silanol-terminated SiO$_{2}$(101) in the α-cristobalite structure, α$_{OH}$ = 4.9 OH/nm² (single silanols only), reaction O-WCl4* + H2O → O-WCl3(OH)* + HCl (co-reactant's ligand exchange; following O-H* + WCl5 → O-WCl4* + HCl; the grafted W is bonded to one O and one OH of the surface), A = 1.63 nm² per surface cell by r2SCAN+rVV10 (remark: the saddle may be that of another motion) -> transition-state interatomic distance of the W–O bond made in the reaction 1.94 Å, transition-state interatomic distance of the H–O bond made in the reaction 0.98 Å, transition-state interatomic distance of the H–Cl bond made in the reaction 1.31 Å, TS bond length of the shorter of the two O–H bonds that are cleaved 1.84 Å, R(O-H) in the transition-state geometry, longer of the two bonds broken 2.51 Å, TS bond length of the W–Cl bond that is cleaved 2.68 Å